Computed values

Formula & Space group & Theory & Volume per atom [Å³/atom] \\
\hline
hexagonal NbPdS₂ & P6̄m2 & r2SCAN & 18.0 \\